{"compound": "CH₃N(C)CH* → CH₃NC* + CH* on Co(0001)", "method": "harmonic transition-state theory on r2SCAN+rVV10//rev-vdW-DF2", "remark": "the same calculation in rev-vdW-DF2 missed its lab check on barriers", "log10 of the forward rate constant in s⁻¹ at 200 °C": 7.6, "log10 of the forward rate constant in s⁻¹ at 300 °C": 8.6, "log10 of the forward rate constant in s⁻¹ at 400 °C": 9.3, "log10 of the reverse rate constant in s⁻¹ at 300 °C, per site at unit coverages": 2.8}
{"compound": "amorphous Si3N4 with 4.3 NH2 and 4.3 NH per nm²", "system": "etch step (*N)2Si(OH)2 + H2O(g) → (*N)Si(OH)3 + *NH (H2O breaking the Si-N back bond; once the site has reacted with 1 H2O), at the Si that starts bonded to O at 1.63, O at 1.66, N at 1.75 and N at 1.79 Å, whose 1.75 Å bond breaks, 1.16 nm² cell", "method": "RPBE//r2SCAN+rVV10", "remark": "not checked against measurements; one patch of a glass that a learned potential made; one site of one small amorphous model; the surface is metastable, as it has a lower form", "E_ads of the reactant (negative if bound) [eV]": -0.15, "ΔE_rxn (separated reactants → product, best site found) [eV]": -0.86}
{"compound": "CH₃CH₂OH* → CH₂CH₂OH* + H* on Ir(111)", "method": "RPBE//rev-vdW-DF2", "forward activation barrier from the adsorbed reactant [eV]": 0.90, "transition-state energy referenced to the vapor-phase reactant [eV]": 0.93}
{"compound": "non-crystalline In–Ga–Zn oxide with [In]:[Ga]:[Zn] = 4:1:1", "system": "O atom (bonded to 3 In and 1 Zn at 2.00 to 2.29 Å), undefected host, quenched structure no. 1", "method": "HSE06 on r2SCAN geometries", "remark": "such values missed their lab check; a learned potential made the glass", "¹⁷O C_Q [MHz]": -2.29}
{"compound": "a-In₂O₃", "system": "In atom (neighbours O at 2.12, 2.13, 2.14, 2.15 and 2.25 Å; nearest metal In at 3.23 Å; 2.0 Å from the defect) at an O vacancy (charge +2; the missing O was bonded to 4 In; nearest metals In at 2.0 Å, In at 2.4 Å, In at 2.5 Å, In at 2.7 Å and In at 3.2 Å)", "method": "HSE06 on r2SCAN geometries", "remark": "such values missed their lab check, which had only other elements; a learned potential made the glass; includes a lasting rearrangement of the glass", "¹¹⁵In NMR quadrupolar coupling parameter C_Q [MHz]": -204, "ηQ": 0.86}
{"compound": "RuAl intermetallic", "space_group": "Pm3̄m", "system": "pure shear stress on the (110) plane in the [11̄1] direction", "method": "r²SCAN", "length of the most stretched Ru–Ru bond at 0% shear strain [Å]": 2.981, "length of the most stretched Ru–Ru bond at 1.4% shear strain [Å]": 3.000, "length of the most stretched Ru–Ru bond at 3.5% shear strain [Å]": 3.030, "length of the most stretched Ru–Ru bond at 7% shear strain [Å]": 3.083, "length of the most stretched Ru–Ru bond at 10.5% shear strain [Å]": 3.138, "length of the most stretched Ru–Ru bond at 14% shear strain [Å]": 3.196}
{"compound": "loss of one H atom from adsorbed CH₃CC to the surface, forming CH₂CC* and H*, on Si-terminated NiSi₂(111)", "method": "RPBE//rev-vdW-DF2", "forward activation barrier from the adsorbed reactant [eV]": 1.39}
{"compound": "the gas-phase reaction ReCp(C2H4)(CO)2 → ReCp(CO)2 + C2H4", "method": "a collision-limit estimate on ωB97M-V//PBE0-D3(BJ)", "remark": "not checked against measurements", "log10 of an upper bound on the high-pressure rate constant in s⁻¹ at 200 °C": -5.4, "log10 of an upper bound on the high-pressure rate constant in s⁻¹ at 300 °C": -1.2, "log10 of an upper bound on the high-pressure rate constant in s⁻¹ at 400 °C": 1.7}